DFT results

- Cu2InGaO4 (P-3m1, trigonal), (10-10) in-plane biaxial strain of -1%: PET-MAD-S 1.6 (machine-learned potential) mean atomic volume 12.2 Å3/atom
- Zn5Se4Te (Imm2, orthorhombic): PET-OMAD-S (machine-learned potential) mean atomic volume 23.4 Å3/atom
- WSe2, 2D sheet, in-plane uniaxial ε = +6%, ⊥ shortest lattice translation, other dimensions kept constant: DFT (LDA) work function Φ 5.14 eV
- CaCu5-type SrCu5, (0001) in-plane biaxial strain of +4.5%: PET-OMat-S (machine-learned potential) strain energy per atom 19.08 meV atom⁻¹, average in-plane stress (tensile positive) 3.932 GPa